Computed values

Formula, Space group, Functional, Bulk modulus B [GPa]
CdTi₂Se₄, C2/m, r2SCAN, 60